Calculated properties

Calculations on a C–vacancy defect pair (Cᵢ–V_Ni) in Al₃Ni (Pnma, #62) with PBEsol + defect scattering theory (remark: not checked against measurements; a host atom left its site as it relaxed; another form has nearly the same energy) yield a residual resistivity in the dilute limit (averaged over directions) of 44.5 μΩ cm per at.%.
With r2SCAN, we obtain for a Zn atom (neighbours O at 1.96, 1.98, 2.07 and 2.24 Å; H at 1.68 Å; nearest metal Zn at 2.74 Å; 1.68 Å from the defect) at two interstitial H from a split H2 (charge 0; as one H on metal and a hydroxyl; the metals nearest to either H are Zn at 1.7 Å, Zn at 1.8 Å, Ga at 2.3 Å, Zn at 2.5 Å and In at 2.7 Å) in amorphous In-Ga-Zn oxide (In:Ga:Zn = 1:3:6) (remark: such values missed their lab check; a learned potential made the glass) a quadrupole coupling C_Q of ⁶⁷Zn of 11.8 MHz and a field-gradient asymmetry η of 0.83.
Calculations on the ligand transfer F* + SiHCl(CH3)2 → H* + SiFCl(CH3)2, which hands H to a top Hf atom (originally bonded to 6 F) on amorphous HfF4 (1.39 nm² cell) with r2SCAN+rVV10 (remark: one site of one small amorphous model) yield a Bader charge of the reacting F atom at the transition state of -0.81 e, a Bader charge of the reacting Hf atom at the transition state of 2.82 e, a Bader charge of the reacting Si atom at the transition state of 2.96 e and a Bader charge of the reacting H atom at the transition state of -0.64 e.
Calculations on the reaction Ga-O + H2O → Ga-OH + H-O of one molecule with one Ga-O bond in amorphous InGaZnO₄ network (mean from a sample of 3 typical bonds) with rev-vdW-DF2 on r2SCAN+rVV10 geometries (remark: the same calculation in r2SCAN+rVV10 missed its lab check on reaction energies; a learned potential made the glass; the search is unsure in glasses with a metal; many such bonds gave no path; at some sites the attacked bond doesn't fully break; at some sites it includes a lasting rearrangement of the glass) yield a reaction energy (from the free gas and the empty glass, negative if favourable) of 0.82 eV.
Calculations on the reaction MoO₂Br₂* + H* → MoO₂Br* + HBr* on Mo/Si-terminated tetragonal MoSi₂(110) with RPBE//rev-vdW-DF2 (remark: the saddle is mainly another motion than the bond's breaking) yield an activation barrier from the separately adsorbed reactants of 1.24 eV.
Calculations on the reaction Sr(HCOO)* + F* + HCOOH(g) → Sr(HCOO)2* + HF(g) at a top Sr atom (originally bonded to 7 F) on SrF2(111) (1.29 nm² cell) with ωB97M-V//r2SCAN+rVV10 (remark: not checked against measurements) yield a reaction energy of the ligand's uptake of 0.11 eV.
Calculations on gaseous HfH(NMe2) (name: (dimethylamido)hydridohafnium) with binary-encounter-Bethe (BEB) theory on G0W0 levels//ωB97X-D3(BJ) (remark: not checked against measurements; the spin-orbit correction may lower a closed shell slightly too much) yield a total electron-impact ionization cross section at 50 eV of 15.2 Å², a total electron-impact ionization cross section at 70 eV of 15.4 Å², a total electron-impact ionization cross section at 100 eV of 14.5 Å², a total electron-impact ionization cross section at 200 eV of 11.1 Å², a total electron-impact ionization cross section at 500 eV of 6.35 Å² and a total electron-impact ionization cross section at 1000 eV of 3.82 Å².
With r2SCAN+rVV10, we obtain for one CO₂ molecule on a suspended h-BN monolayer with an H-passivated 13-atom hole (three rings sharing one B), one H on each of its 9 rim atoms (remark: r2SCAN+rVV10 missed its lab check on the few such cases measured; only a gas that has settled in a well meets a barrier) an energy relative to the free gas (at the transition state for passing through) of -0.171 eV.
With HSE06, we obtain for interstitial O near the interface of amorphous HfO2 on amorphous InGa3Zn2O8 (0.1 Å into the amorphous HfO2 from interface 2, bonded to 1 Hf + 2 O at charge +2, bonded to 2 Hf + 1 In at charge -2) (remark: one site in one model) a net spin moment (charge state -1) of 1 μB, a length of the O atom's shortest bond, to Hf (charge state -1) of 2.114 Å, an intrinsic atomic orbital (IAO) charge of the O atom (charge state -1) of -0.65 e and a largest Hirshfeld spin of one atom, on O (charge state -1) of 0.50 μB.
Calculations on an O atom (neighbours Ga at 1.82 Å (which has 4 O), In at 2.11 Å (6 O), In at 2.14 Å (6 O); 3.88 Å from the defect) at an O vacancy (charge 0; the missing O was bonded to 1 In and 2 Ga; nearest metals Ga at 1.6 Å, Ga at 1.8 Å, In at 2.2 Å, Ga at 3.2 Å and Ga at 3.5 Å) in amorphous In-Ga oxide (In:Ga = 1:2) (1 eV broadening, energy scale calibrated to ZnO's measured peak) with r2SCAN with half a core hole (remark: such values missed their lab check; a learned potential made the glass) yield an onset of the O K-edge absorption (where the cross-section reaches 0.25 Mb) of 531.89 eV, a centroid of the O K-edge absorption (over 528 to 548 eV) of 538.86 eV, a peak energy of the O K-edge absorption (1st of 4 peaks) of 534.2 eV, a peak energy of the O K-edge absorption (2nd of 4 peaks) of 535.7 eV, a peak energy of the O K-edge absorption (3rd of 4 peaks) of 539.2 eV and a peak energy of the O K-edge absorption (4th of 4 peaks) of 543.2 eV.
Calculations on Ge on Ga's site next to interstitial N in wurtzite GaN (P63mc) (net spin 2 μB at charge +2 and 1 μB at charge +1) with HSE06 (remark: the pair isn't bound at some charges; such values missed their lab check) yield a relaxation energy (charge +2, from the geometry of charge +1) of 0.81 eV, a Huang Rhys factor (charge +2, from the geometry of charge +1) of 19, an effective phonon energy (charge +2, along the +2/+1 configuration coordinate) of 39 meV, a relaxation energy (charge +1, from the geometry of charge +2) of 0.85 eV, a Huang Rhys factor (charge +1, from the geometry of charge +2) of 19 and an effective phonon energy (charge +1, along the +2/+1 configuration coordinate) of 42 meV.
With HSE06 on r2SCAN geometries, we obtain for an O atom (bonded to 4 In; 2.63 Å from the defect) at interstitial H (charge -1; as a hydroxyl; nearest metals Zn at 2.5 Å, In at 2.6 Å, In at 2.8 Å, In at 2.9 Å and In at 3.3 Å) in amorphous In-Ga-Zn oxide (In:Ga:Zn = 10:1:1) (remark: such values missed their lab check; a learned potential made the glass; it may ionize in a larger cell; metals trap two of the electrons, and in HSE06 such forms are almost never as stable as charge +1) a quadrupole coupling C_Q of ¹⁷O of 2.89 MHz.
Calculations on Co on Sn's site in rutile SnO2 (P42/mnm) (net spin 3 μB at charge 0 and 4 μB at charge -1, in a metastable form at charge 0) with DD-r2SCAN (remark: from an extrapolated curve; such barriers missed their lab check, and real ones can be far lower) yield a classical capture barrier from the configuration-coordinate curves (hole capture at charge -1) of 0.04 eV.
Calculations on a Mg–Ta defect pair (Mg_Hf–Ta_Hf) in ferroelectric orthorhombic hafnium oxide (charge -2, spin 1/2, about C1 symmetry, nucleus: Hf with 7 O at 2.04 to 2.23 Å, 3.45 Å from the atom with the most spin) with r2SCAN on HSE06 geometries (remark: hardly checked against measurements for such a metal; the electron may be partly the host's own; the isotropic part lacks core polarization) yield an isotropic ¹⁷⁷Hf hyperfine coupling a of 21.9 MHz and an axial ¹⁷⁷Hf hyperfine coupling b (A∥ = a + 2b) of -0.48 MHz.
Calculations on the elementary step HCOOH(ad) → COOH(ad) + H(ad) on acac-modified Ru(0001) (ligand density 2.5 nm⁻²) (1.59 nm² cell, acac: acetylacetonate) with harmonic transition-state theory on r2SCAN+rVV10//rev-vdW-DF2 (remark: the same calculation in rev-vdW-DF2 missed its lab check on clean surfaces' barriers; any barrier to entering the layer is left out; the saddle is mainly another motion than the bond's breaking) yield a log10 of the reaction probability per collision from the gas (300 °C, if the layer doesn't block it) of 0.0.
Calculations on the etch step (*Cl)2(*O)2AlCl → the surface without it + AlCl3(g) (AlCl3 leaving; once the site has reacted with 3 HCl) on clean α-Al₂O₃(1-102) surface (periodic slab with a lateral area of 1.22 nm²) with HSE06-D3(BJ)//r2SCAN+rVV10 yield a calculated gap of the thin slab with its surface states (before the step) of 5.80 eV, a highest occupied level of the slab (before the step, relative to vacuum) of -8.13 eV and a lowest unoccupied level of the slab (before the step, relative to vacuum) of -2.33 eV.
Calculations on interstitial Ir in α-quartz SiO2 (P3221) (charge +2, spin 1/2, about C1 symmetry, nucleus: Si with 4 O at 1.58 to 1.68 Å, 2.94 Å from the atom with the most spin) with PBEsol on HSE06 geometries (remark: the isotropic part lacks core polarization) yield an isotropic ²⁹Si hyperfine coupling a of 3.57 MHz and an axial ²⁹Si hyperfine coupling b (A∥ = a + 2b) of 0.56 MHz.
With LAK on r2SCAN geometries, we obtain for an O atom (bonded to 1 Ga and 2 Zn; 3.81 Å from the defect) at an O vacancy holding one H (charge +1; as H on metal; the missing O was bonded to 2 Ga and 1 Zn; nearest metals Ga at 1.5 Å, Ga at 2.1 Å, Zn at 2.3 Å, Ga at 3.3 Å and Ga at 3.4 Å) in amorphous gallium zinc oxide with an atomic Ga:Zn ratio of 1:1 (remark: such values missed their lab check; a learned potential made the glass) a quadrupole coupling C_Q of ¹⁷O of 4.53 MHz.
Calculations on a substitutional Co impurity at the Ti site in anatase titanium dioxide (I4₁/amd, #141) (spin state with total moment 3 μB for defect charge 0 and 4 μB for defect charge -1, metastable form of the defect at charge 0) with HISS (remark: the same atoms are lower as another defect; the carrier changes its orbital on the way; such barriers missed their lab check, and real ones can be far lower) yield a classical capture barrier from the configuration-coordinate curves (electron capture at charge 0) of 1.00 eV and a Marcus capture barrier (electron capture at charge 0) of 1.30 eV.
With r2SCAN, we obtain for H_i near the HfO₂/GaN(0001) interface (0.1 Å into GaN from interface 2, N face (000-1) of GaN against HfO₂, bonded to 1 N at charge +1 and to 2 Hf at charge -1) (remark: one site in one model; a metastable level in HSE06; the H stays a proton, with its electrons on the stack's own atoms; the same calculation in HSE06 missed its lab check) a transition level above valence band of GaN (0/-1) of 1.37 eV.
With HSE06 on r2SCAN geometries, we obtain for an In atom (bonded to 6 O; to 5 O without the defect; 2.91 Å from the defect) at an O vacancy (charge +2; the missing O was bonded to 2 In and 1 Zn; nearest metals In at 2.3 Å, Zn at 2.6 Å, Zn at 2.8 Å, In at 2.9 Å and Zn at 3.2 Å) in amorphous oxide with a metal composition of In:Ga:Zn = 2:1:2 (remark: such values missed their lab check, which had only other elements; a learned potential made the glass) a quadrupole coupling C_Q of ¹¹⁵In of 354 MHz.
With r2SCAN with HSE06 band edges, we obtain for a substitutional Be impurity at the Al site in ordered In₀.₅Al₀.₅P (P-4m2, #115) (remark: this method missed its lab check) a highest stable charge of 0.00 e and a lowest stable charge of -1 e.
With harmonic transition-state theory on rev-vdW-DF2, we obtain for the reaction WBr5* + AlH2* → WBr4* + AlH2Br* on W(110) (remark: this method missed its lab check on barriers; the path may rise further; a much lower path may exist; only an estimate, as no saddle converged; further bonds break past the saddle) a log10 of the forward rate constant in s⁻¹ (200 °C, per site at unit coverages) of -26.4, a log10 of the forward rate constant in s⁻¹ (300 °C, per site at unit coverages) of -19.5, a log10 of the forward rate constant in s⁻¹ (400 °C, per site at unit coverages) of -14.7 and a log10 of the backward rate constant in s⁻¹ (300 °C, per site at unit coverages) of -27.8.
With PBEsol, we obtain for the band of the symmetric Ni-Mo stretch of Mo bonded to Cl, three Ni and two O (mixed with the motion of the slab's own bonds; one mode per cell) at the reacting site after the step MoO2Cl2 → MoO2Cl* + Cl* on bare Ni(111) (0.8 nm² cell) (remark: the product may have lower forms) a mean length of the stretching bonds of 2.361 Å.
With r2SCAN+rVV10, we obtain for the reaction Co* + 2 F* + Al(CH3)3(g) → Co vacancy + CoF(CH3)(g) + AlF(CH3)2(g) at a top Co atom (originally bonded to 5 F) on (110) surface of CoF₂ (lateral cell area of 1.25 nm²) (remark: this method missed its lab check on which materials etch) an overall reaction energy per atom removed of 3.73 eV.
With HSE06 on r2SCAN geometries, we obtain for an O atom (bonded to 1 Ga and 3 Zn at 1.87 to 2.15 Å) in amorphous gallium zinc oxide with an atomic Ga:Zn ratio of 1:5 (pristine, quenched model 5) (remark: such values missed their lab check; a learned potential made the glass) a quadrupole coupling C_Q of ¹⁷O of 3.14 MHz.
With HSE06, we obtain for a substitutional Zn impurity at the Al site in ordered Ga₀.₂₅Al₀.₇₅P (P-43m, #215) (ordered alloy, chemical potentials referenced to the elemental phases) (remark: not checked against measurements) a formation energy with Fermi level in mid gap of 1.14 eV, a most stable charge with Fermi level in mid gap of -1 e and a formation energy with Fermi level at valence band top (charge -1) of 2.30 eV.
Calculations on a surface Al atom (bonded to 7 Al, and to C of the adsorbate; 0.4 Å above the adsorbate-free surface's top heavy atom) beside intact adsorbed CoCp(CO)2 on clean Al(111) surface (adsorption density 0.91 nm⁻²) with RPBE ΔSCF on r2SCAN+rVV10 geometries (remark: its lab check passed, but had no case like this; partly dissociated, with a bond stretched by over 18%) yield a core-level Al 2p3/2 binding energy (from the Fermi level, calibrated to one measured line) of 72.71 eV and a core-level Al 2p3/2 binding-energy shift (relative to the substrate's own line) of 0.07 eV.
Calculations on one H2 molecule in amorphous ZnSnO₃ network (transition-state structure in one cell's limiting constriction, whose centre lies 1.66 Å from the nearest atom of the undistorted network, shortest contact 1.68 Å from guest H to host O) with r2SCAN+rVV10 (remark: a learned potential made the glass; for the intact gas, which may also react with the glass; the gas reacts beyond the saddle; the energy may include a settling of the glass; a lower path may be missing) yield a Bader charge of the molecule of 0.01 e, a bond length in the molecule of 0.768 Å, a largest displacement of an atom of the glass of 0.40 Å and a strain energy of the glass of 0.57 eV.
Calculations on Sb_Ta defect at a depth of 3.3 Å in N-terminated ε-TaN(10-11) with rev-vdW-DF2 (remark: this method missed its lab check on pure metals) yield a substitution energy (Sb taken from gaseous SbH3 minus 3/2 H2, Ta returned to solid Ta) of 3.30 eV.
Calculations on the reaction Sc(Me-amd)3* → Sc(CH3NC(CH3)NCH2)(Me-amd)2* + H* on Al/Sc-terminated Al3Sc(111) precovered with 10.3 Sc per nm² (2.03 nm² cell, Me-amd: N,N'-dimethylacetamidinate) with rev-vdW-DF2 (remark: this method missed its lab check on clean surfaces' barriers; the barrier may be too high, as the path starts above the reactants' lowest state; the surface itself rearranges; it binds differently on the clean surface) yield an energy of the transition state less that on the clean surface, both relative to the gas of -4.76 eV.
Calculations on a substitutional Te impurity at the Se site in arsenic triselenide (As₂Se₃) (C2/m, #12) (4i Wyckoff site, 3 As neighbours, mean distance 2.62 Å) with r2SCAN+rVV10 with HSE06 band edges (remark: a lower state may be missing; this method missed its lab check) yield an only stable charge of 0.00 e.